Calculations on interstitial H near the interface of SiO2 on relaxed Si0.25Ge0.75(001) (0.6 Å into the Si0.25Ge0.75 from interface 2, bonded to 2 Si at charge +1, bonded to 1 Si at charge -1) with TASK (remark: one site in one model; its rebonding leaves an atom further out short of a bond; the same calculation in HSE06 missed its lab check) yield an ε(+1/-1) − E_VBM, Si₀.₂₅Ge₀.₇₅ of 0.12 eV.